Computed values

Within PET-OMat-S (machine-learned potential), AgCuAl₄ (Cmmm) is found to have a volume per atom of 17.9 Å³ per atom. Within rev-vdW-DF2, B₂NSb (P6̄m2) is found to have a volume per atom of 15.6 Å³ per atom. BaZrO₂Se (P4/mmm) was studied in PET-MAD-S 1.6 (machine-learned potential), where its volume per atom equals 19.6 Å³ per atom. Within PET-MAD-S 1.6+D3(BJ) (machine-learned potential), Sn₂CO₂ (I4̄m2) (under an applied pressure of 3 GPa) is found to have a volume per atom of 13.8 Å³ per atom. Within PBEsol, TiMoN₂ (P6̄m2) ((0001) biaxial strain, ε = +0.8%) is found to have a volume per atom of 9.8 Å³ per atom. Within PBEsol, TiSiO₄ (I4̄) is found to have a volume per atom of 20.6 Å³ per atom. Within SevenNet-l3i5 (machine-learned potential), TiIn₃N₄ (Pm3̄m) is found to have a volume per atom of 12.1 Å³ per atom. Within MACE-MPA-0 (machine-learned potential), WTaC2 (P4/mmm) is found to have a volume per atom of 10.8 Å³ per atom.